Simulation summary

Formula, Case, Functional, Remark, Initial-state O 1s core-level shift (CLS) from the mean O binding energy in the defect-free film [eV], Initial-state O 1s core-level binding energy shift relative to the same atom in the defect-free structure [eV]
amorphous InGaZnO4, "O atom (bonded to 1 In, 2 Ga and 1 Zn; 3.96 Å from the defect) at interstitial H (charge -1; as a hydroxyl; nearest metals Zn at 2.4 Å, Zn at 2.4 Å, Zn at 2.5 Å, In at 2.7 Å and Ga at 2.8 Å)", r²SCAN, "not checked against measurements; a learned potential made the glass; metals trap two of the electrons, and in HSE06 such forms are almost never as stable as charge +1; includes a lasting rearrangement of the glass; without the cell's charged background, about 0.2 eV higher per unit of positive charge; with the core hole its sign may differ", 0.39, 0.05